methylated amorphous SiO2 (a model of SiOCH), with 2.8 Si-CH3 and 1.4 OH per nm², (dimethylamino)dimethyl(3,3,3-trifluoropropyl)silane adsorbed, 1.45 nm² cell | optB88-vdW//r²SCAN+rVV10 (remark: not checked against measurements; one patch of a glass that a learned potential made; the slab may have a lower form) | molecular adsorption energy (negative if bound): -1.15 eV